DFT results

compound  symmetry  system  functional  remark  result
monoclinic titanium iridium silicide TiIrSi2 (010)  P2_1/m, #11  8.0 Å thick film  DFT-LDA  -  density of states within about 0.2 eV of the Fermi level 0.625 states/eV per atom
YNi2B2C  I4/mmm  (100) surface, 3.5 Å film  GGA-PBEsol  -  density of states within about 0.2 eV of the Fermi level 0.516 states/eV per atom
hexagonal Mn3Ir intermetallic  P6_3/mmc, #194  -  WC  -  density of states within about 0.2 eV of the Fermi level 1.063 states/eV per atom
tetragonal W2Mo intermetallic  I4/mmm, #139  -  r2SCAN meta-GGA  -  density of states within about 0.2 eV of the Fermi level 0.463 states/eV per atom; mean Fermi velocity 7.618 10⁵ m/s
HfTi2NbN4  C2/m  -  GGA-PBEsol  -  density of states within about 0.2 eV of the Fermi level 0.378 states/eV per atom
monteponite (cadmium(II) oxide)  -  (110) face, 5.0 Å thick film  WC  -  density of states within about 0.2 eV of the Fermi level 0.298 states/eV per atom
B20 manganese monosilicide (001)  P2_13, #198  4.5 Å thick film  GGA-PBE  -  density of states within about 0.2 eV of the Fermi level 0.629 states/eV per atom; spin polarisation near the Fermi level -22.94 %; largest spin moment on one atom 2.770 μB
alpha-Ti  P63/mmc  -  r2SCAN meta-GGA  -  density of states within about 0.2 eV of the Fermi level 0.900 states/eV per atom; mean Fermi velocity 3.164 10⁵ m/s
monoclinic VMoNi4 intermetallic  C2/m, #12  (100) face, 6.3 Å thick film  GGA-PBEsol  -  density of states within about 0.2 eV of the Fermi level 0.927 states/eV per atom
HfTaTe4  P2/m  sheet, 1 layer  PBE+D3(BJ)  -  density of states within about 0.2 eV of the Fermi level 0.527 states/eV per atom
fcc indium (110)  -  10.1 Å thick film  BLYP  doubtful  density of states within about 0.2 eV of the Fermi level 0.604 states/eV per atom
orthorhombic ordered Hf0.5Ti0.5Si (010)  Pmc2_1, #26  15.3 Å thick film  GGA-PBEsol  -  density of states within about 0.2 eV of the Fermi level 0.601 states/eV per atom
WRe intermetallic  -  (010) slab, approximately 9 Å thick, {110} in cubic notation  GGA-PBE  -  density of states within about 0.2 eV of the Fermi level 1.092 states/eV per atom
L12 Au3Ag (111)  Pm-3m, #221  4.7 Å thick film  GGA-PBEsol  -  density of states within about 0.2 eV of the Fermi level 0.290 states/eV per atom
tetragonal Fe2CoNi intermetallic  P4/mmm, #123  (110) face, 8.2 Å thick film  DFT-LDA  -  density of states within about 0.2 eV of the Fermi level 0.939 states/eV per atom; largest spin moment on one atom 2.847 μB
tetragonal TiNbRu2 intermetallic  P4/mmm, #123  -  DFT-LDA  -  density of states within about 0.2 eV of the Fermi level 0.762 states/eV per atom; mean Fermi velocity 3.512 10⁵ m/s